Calculations on Ti₂Zr₃N₅ (R-3m) with GGA-PBE yield an atomic volume of 11.1 Å3/atom. Calculations on W₂MoReS₈ (P-6m2) (at 0.5 GPa) with r2SCAN+D3(BJ) yield a density of states within about 0.4 eV of the Fermi energy of 0.285 states/eV per atom. Calculations on ScAlGa₆O₁₂ (P1) (+0.75% biaxial strain in the (001) plane) with PET-MAD-S 1.6 (machine-learned potential) yield an atomic volume of 10.8 Å3/atom. In the lab, Ni0.75Au0.25 (alloy, Fm-3m) shows a saturation moment per atom of 0.32 μB (quenched solid solution, from saturation magnetisation extrapolated to 0 K). With GGA-PBE, we obtain for Ni3Au (Fm-3m) a total magnetic moment per atom of 0.39 μ_B/atom. Calculations on Mg₂Zn₂STe₃ (Pm) with GGA-PBEsol yield a hole effective mass m_h* harmonically averaged over directions of 0.298 m_0. Calculations on Fe₇CoNi₆ (P4/mmm) (+1.2% uniaxial strain along [001]) with GGA-PBEsol yield a total magnetic moment per atom of 1.59 μ_B/atom. With GGA-PBE, we obtain for Cu₂InGaO₄ (P-3m1) (+2% uniaxial strain along [0001], other dimensions held) (remark: doubtful: the gap is so narrow that the bands may be inverted) a hole effective mass m_h* harmonically averaged over directions of 2.396 m_0. With GGA-PBE, we obtain for Z phase (NbCrN) a density of states within about 0.2 eV of the Fermi energy of 0.395 states/eV per atom. With GGA-PBE, we obtain for Pb₂InNbO₆ (Amm2) a unit-cell edge length a of 8.151 Å, a b of 6.019 Å, a lattice constant c of 6.165 Å, a ρ_calc of 7.885 g/cm³ and a ⟨d_NN⟩ of 2.049 Å. Calculations on CuInO3 (R3m) (-1.6% uniaxial strain along [0001]) with GGA-PBEsol yield an atomic volume of 11.3 Å3/atom. Calculations on Cd₂SeTe (R3m) with PET-OMat-S (machine-learned potential) yield an atomic volume of 33.1 Å3/atom. With GGA-PBEsol, we obtain for CoZnTe2 (R3m) a unit-cell edge length a of 4.137 Å, a lattice constant c of 20.26 Å, a ρ_calc of 6.296 g/cm³, a ⟨d_NN⟩ of 2.503 Å, a minimum first-shell distance around Te of 2.473 Å and a longest center-to-vertex distance in the Te coordination polyhedron of 2.630 Å. Calculations on a 2D form of Au₂SO₄ with GGA-PBE yield an electron affinity χ of 4.21 eV. Calculations on TlSbSn₂O₆ (Amm2) with GGA-PBEsol (remark: doubtful) yield a hole effective mass m_h* harmonically averaged over directions of 0.875 m_0. Calculations on NbW₂ReSe₈ (Pmm2) with GFN1-xTB (tight binding) (remark: doubtful: it relaxed to a cell whose proportions differ from the given one's by over 8%; without LO-TO splitting) yield a highest phonon wavenumber at q = 0 (without LO–TO splitting) of 308 cm^-1. With GGA-PBE, we obtain for YFe6Al6 (Immm) a formation energy of -0.39 eV atom⁻¹. Calculations on Ge2SeTe (Cm) with r²SCAN yield a unit-cell edge length a of 7.655 Å, a b of 4.064 Å, a lattice constant c of 6.991 Å, a ρ_calc of 5.654 g/cm³, a ⟨d_NN⟩ of 2.666 Å and an angle between the a and c axes of the conventional cell of 108.2 °. Calculations on IrCuAl₂ (P4/mmm) (-2% biaxial strain in the (100) plane) with PET-OMat-S (machine-learned potential) yield a lowest Γ-point phonon frequency excluding acoustic modes (imaginary reported as negative) of 115.8 cm^-1. With GGA-PBEsol, we obtain for Lu₃Mn₃Ga₂Si (P-6) (no spin) a unit-cell edge length a of 6.317 Å, a lattice constant c of 4.334 Å, a ρ_calc of 9.504 g/cm³ and a ⟨d_NN⟩ of 2.550 Å. Calculations on ZrCd₂ (I4/mmm) (-3% biaxial strain in the (001) plane) with GGA-PBEsol yield a unit-cell edge length a of 3.024 Å, a lattice constant c of 13.16 Å, a ρ_calc of 8.720 g/cm³, a ⟨d_NN⟩ of 3.024 Å, a minimum first-shell distance around Zr of 3.024 Å and a longest center-to-vertex distance in the Zr coordination polyhedron of 3.077 Å. With GLLB-SC, we obtain for HfTi2SiO8 (Pm) (-1.5% uniaxial strain along [010]) a hole effective mass m_h* harmonically averaged over directions of 2.080 m_0. Calculations on ZnSc₂O₄ spinel with SevenNet-0 (machine-learned potential) yield a lowest Γ-point phonon frequency excluding acoustic modes (imaginary reported as negative) of 113.2 cm^-1. With LDA, we obtain for YSc₂InN₄ (I4/mmm) (-2.4% uniaxial strain along [110]) an atomic volume of 12.0 Å3/atom. With GGA-PBE, we obtain for Ba₂ScTaO₆ (P4/mmm) a hole effective mass m_h* harmonically averaged over directions of 1.619 m_0.